Simulation summary

| formula | space group | system | functional | remark | result |
|---|---|---|---|---|---|
| Nb4AgCu3O12 | P1 | under 5 GPa pressure | rMS-RPBEl | - | hole effective mass (harmonic mean over directions) 2.387 m_e |
| Zn3Mg3Se4Te2 | P3m1 | - | EV93 | - | hole effective mass (harmonic mean over directions) 0.504 m_e |
| K4Mg2SnSi | Amm2 | - | r2SCAN | - | hole effective mass (harmonic mean over directions) 0.997 m_e; G_VRH 9.09 GPa; Hill-averaged Young's modulus 22.79 GPa; Poisson's ratio (Voigt–Reuss–Hill average) 0.253; polycrystalline longitudinal elastic wave velocity v_l 3.726 km/s |
| lanthanum stannate pyrochlore | - | uniaxially strained by -3% along [001] | WC | - | hole effective mass (harmonic mean over directions) 0.980 m_e |
| Cd2Mg2S2SeTe | Amm2 | - | mBJ | - | hole effective mass (harmonic mean over directions) 0.613 m_e |
| Al4InAs4Sb | I-4m2 | biaxially strained by +1.6% in the (001) plane | PBEsol | - | hole effective mass (harmonic mean over directions) 0.169 m_e; total energy per atom referenced to zero strain 3.567 meV per atom; mean biaxial stress (tension positive) 1.408 GPa |
| Sr4SeTe3 | Cmmm | uniaxially strained by +1.2% along [100] | GLLB-SC | - | hole effective mass (harmonic mean over directions) 0.492 m_e |
| Tl2TeCl4Br2 | I4/mmm | - | r2SCAN | - | hole effective mass (harmonic mean over directions) 1.804 m_e |
| Al2PSb | I-42d | - | r2SCAN | - | hole effective mass (harmonic mean over directions) 0.336 m_e |
| Sr2Lu2O5 | P4/mmm | - | PBEsol | doubtful | hole effective mass (harmonic mean over directions) 1.528 m_e |
| GaIn6ScN8 | P3m1 | - | LDA | - | hole effective mass (harmonic mean over directions) 0.262 m_e |
| sanmartinite (zinc tungstate) | - | at the lattice parameters of MnWO4 | PBEsol | doubtful | hole effective mass (harmonic mean over directions) 1.578 m_e |